The (100) surface of In5ZnLa6 (Cmmm, #65) (8.2 Å thick film) was studied in HSE06 hybrid DFT, where its electron work function equals 3.5 eV.
Within SOGGA, the (11-20) surface of GaNiPtSc (P63mc, #186) (10.4 Å thick film) is found to have an electron work function of 4.2 eV.